Calculated properties

aqueous reaction Si(NHSiH3)F2-NHSiH3 + F⁻ (Si–N cleavage, SiN_x cluster model), associative pathway, 3 additional explicit waters, etchant concentration 1 mol/L by LC-ωPBE-D3(BJ)/SMD//B3LYP-D4 (remark: this method missed its lab check; ωB97M-V's Si-N barriers are far below those from measured etch rates) -> Gibbs free energy barrier at 25 °C (largest rise from the reactants or any preceding minimum, including off-path minima) 64.5 kJ/mol, common logarithm of the transition-state theory (TST) rate per bond per second in 1 molar etchant at 25 °C 1.5